Computed values

Al3N2As (P63mc), Mg substituting for Al (next to 4 N), 1 in 24
functional: r2SCAN+SOC
remark: doubtful: it includes the strain energy of another functional's geometry
substitutional energy: -1.00 eV